PBEsol gives the AlCr₂C (112̄0) surface in R3̄m (8.4 Å thick film) an electron work function of 4.07 eV.